First-principles data

* AlNiSc2 in P4/mmm, (110) surface, 6.8 Å thick film: HSEsol (remark: doubtful: it includes the strain energy of another functional's geometry) surface energy per unit area 1.57 J/m2
* Ta2Mo2C3 in C2/m, (010) surface, 7.7 Å film: DFT-HSE06 (remark: doubtful: it includes the strain energy of another functional's geometry) surface energy per unit area 3.41 J/m2
* CrMnV3 in Cmcm, (001) surface, 8.1 Å thick film: DFT-PBEsol surface energy per unit area 3.22 J/m2
* C3Mo4 in R3m, (11-20) surface, 4.5 Å thick film: DFT-PBEsol surface energy per unit area 2.96 J/m2
* MgPd2Zr in P4/mmm, (110) surface, 9.1 Å thick film: mBEEF (remark: doubtful: it includes the strain energy of another functional's geometry) surface energy per unit area 1.21 J/m2
* BaMg2S3 in Immm, (010) surface, 7.7 Å thick film: GAM (remark: doubtful: it includes the strain energy of another functional's geometry) surface energy per unit area 0.38 J/m2
* MgZn3SeTe3 in Cm, (010) surface, 6.4 Å film: BEEF-vdW (remark: doubtful: it includes the strain energy of another functional's geometry) surface energy per unit area 0.28 J/m2
* AgAlCd2S4 in I-42m, (100) surface, 14.3 Å thick film: DFT (LDA) (remark: doubtful: it includes the strain energy of another functional's geometry) surface energy per unit area 0.79 J/m2
* SbSeU in P4/nmm, (100) surface, 4.1 Å thick film: PBEsol+SOC surface energy per unit area 0.83 J/m2
* AuNbZr2 in P4/mmm, (110) surface, 9.7 Å thick film: DFT-r2SCAN surface energy per unit area 1.75 J/m2
* Ni2PtZn3Zr3 in P-62m, (10-10) surface, 12.0 Å thick film: DFT-HSE06 (remark: doubtful: it includes the strain energy of another functional's geometry) surface energy per unit area 2.11 J/m2
* InPd2Th2 in P4/mbm, (100) surface, 7.8 Å thick film: DFT-r2SCAN surface energy per unit area 1.54 J/m2